Computed values

| crystal | symmetry | case | functional | remark | result |
|---|---|---|---|---|---|
| Zr6FeZn2 | P-62m | (0001) surface, ending in Zr3Zn2 over Zr3Fe and, on the other side, ending in Zr3Fe over Zr3Zn2 | r2SCAN meta-GGA | - | averaged surface energy E_surf 1.60 J m-2; mean surface stress (fxx + fyy)/2 (tension positive) 1.7 N/m |
| ZnAs₂O₄ (zinc metaarsenite) | P2₁/c | Li_Zn defect, in the growth that favours it most | r2SCAN+rVV10 with HSE06 band edges | further charges may be stable | charge-state 0 formation energy (EF at the VB maximum) 1.61 eV; charge-state -1 formation energy (EF at the VB maximum) 2.81 eV |